Calculated properties

Au2SiSe3 in Cmc21, #36, cell parameters taken from Ag2SiSe3 by B1WC → calculated min. direct gap 2.383 eV
HgGa2Se4 (mercury gallium selenide) in I-4, #82, cell parameters taken from HgGa2S4 by PBEsol+D3(BJ) → calculated min. direct gap 1.131 eV; vs experiment: unstrained HgGa2Se4 (thiogallate, I-4): smallest direct gap 1.95 eV (300 K, optical)
RbTaP2O8 in C2/m by r²SCAN0 → calculated min. direct gap 6.219 eV
BaCaO2 in P4/mmm by HSE06 hybrid DFT → calculated min. direct gap 3.527 eV, Hill shear modulus 49.32 GPa, E_VRH 124.8 GPa, c11 152.0 GPa, c12 57.00 GPa, c13 54.53 GPa